DFT results

crystal & system & functional & remark & Gibbs energy barrier at 25 °C (largest rise from the reactants or any minimum reached first) [kJ/mol] & log10 of the Eyring rate per bond in s⁻¹ (25 °C, 1 mol/L of etchant) \\
\hline
aqueous cleavage of the Si-Si bond of SiH-Si at a corner of a ten-atom cage cut from silicon and capped with H, as on a (111) face (a cluster model of silicon) by HF & extra explicit waters: 3, etchant: 1 M, mechanism: associative & ωB97M-V/C-PCM//B3LYP-D4 & this method missed its lab check & 138.3 & -11.4 \\